According to GGA-PBEsol, PtAu3(11-20) surface (R-3m) (t_film = 7.1 Å) has a workfunction of 5.11 eV.
According to r²SCAN, the (100) surface of Zr5TiC6 (C2/m) (20.8 Å film) (remark: doubtful) has a workfunction of 4.02 eV.